ScSbS3 (space group P21/m) / r2SCAN+rVV10 / nearest neighbours (Sb–S) 2.50 Å / nearest neighbours (Sc–S) 2.57 Å
grumiplucite (Bi2HgS4) (space group C2/m) / r2SCAN+rVV10 / vibrational free energy (50 K) 28 meV/atom / vibrational free energy (100 K) 21 meV/atom / vibrational free energy (200 K) -3 meV/atom / vibrational free energy (298 K) -38 meV/atom / vibrational free energy (600 K) -190 meV/atom / vibrational free energy (1000 K) -449 meV/atom
KSmHP3O10 (space group P-1), at 300 K / DFT-r2SCAN / median speed (heat carriers along the best direction) 2.2 km/s / median lifetime (heat carriers along the best direction) 6.4 ps
K2LiAlH6 (space group R-3m), electrons in the conduction band / HSE06+SOC / Seebeck coefficient at 900 K (doping 1e+18 per cm³) -533 μV/K / Seebeck coefficient at 900 K (doping 1e+19 per cm³) -336 μV/K / Seebeck coefficient at 900 K (doping 1e+20 per cm³) -154 μV/K
BiMgMnO6 (space group P-1) / r2SCAN+U (remark: without LO-TO splitting) / top optical phonon 661 cm⁻¹
Sc2(TeO3)3 (space group P63/m), at 600 K / DFT-r2SCAN / frequency below which heat is carried (50%) 31 cm-1 / frequency below which heat is carried (90%) 153 cm-1
magnesium dititanate (space group Cmc21) / DFT-r2SCAN / static permittivity 32.8 [lab value: MgTi2O5 (pseudobrookite type, Cmcm): static permittivity = 16 (ceramic, 293 K, at 1 MHz)]
CaCuScTe2Se (space group Cmcm), free holes / r2SCAN+SOC (remark: The undoped crystal's own electrons and holes change the coefficient by 10 μV/K or more up to 10¹⁸ per cm³ at 600 K and up to 10¹⁹ at 900 K, and the second set's often at heavier doping and lower temperature too. Those values hang on the gap, and on giving electrons and holes the same relaxation time. r2SCAN usually makes a gap too narrow. HSE06 gives these bands a gap of 0.84 eV) / highest power factor over relaxation time (300 K) 4.1 ×10¹⁰ W/(m K² s) / highest power factor over relaxation time (600 K) 13 ×10¹⁰ W/(m K² s) / highest power factor over relaxation time (900 K) 24 ×10¹⁰ W/(m K² s)
AlCrS3 (space group Cmc21) / r2SCAN+rVV10 / isochoric specific heat at 298 K 0.605 J/(g K)
BaMgMnS3 (space group Cmcm) / DFT-r2SCAN / highest phonon frequency 369 cm-1 / highest longitudinal phonon frequency at gamma 369 cm-1 / mean phonon frequency 184 cm-1 / Debye temperature of the mean phonon frequency 353 K / widest phonon gap 0 cm-1 / zero point energy 34.2 meV/atom
Y3TaO7 (space group P-1) / DFT-r2SCAN / electronic permittivity 4.22 / ionic permittivity 21.5 / refractive index 2.05 / birefringence 0.063 / reflectance below the gap 0.119 / electronic polarisability 18.0 Å³ per formula unit
B3 zinc(II) oxide, free holes / PBEsol on HSE06 bands+SOC / density of states mass of all valleys at 300 K 2.8 m_e / effective density of states at 300 K 12 ×10¹⁹ per cm³ / modelled Seebeck coefficient at 1e18 per cm3 at 300 K 620 μV/K / modelled highest power factor at 300 K 22 μW/(cm K²) / electronic permittivity 4.10 / static permittivity 9.3
CaSn4Te5 (space group I4/mmm), electrons in the conduction band / HSE06+SOC / highest power factor over relaxation time (300 K) 13 ×10¹⁰ W/(m K² s) / highest power factor over relaxation time (600 K) 53 ×10¹⁰ W/(m K² s) / highest power factor over relaxation time (900 K) 120 ×10¹⁰ W/(m K² s)
PbGaO(BO3) (space group Pnma), at 300 K / DFT-r2SCAN / median free path (heat carriers) 32 nm / median speed (heat carriers) 2.1 km/s / median lifetime (heat carriers) 15 ps
ZnSnAsP (space group R3m) / DFT-r2SCAN / mean phonon frequency 182 cm-1 / Debye temperature of the mean phonon frequency 349 K / widest phonon gap 77 cm-1 / zero point energy 33.9 meV/atom / isochoric specific heat at 298 K 0.318 J/(g K)
Ca4Al2Si2O11 (space group C2), at 300 K / DFT-r2SCAN / median free path (heat carriers) 9.5 nm / median speed (heat carriers) 3.8 km/s / median lifetime (heat carriers) 2.2 ps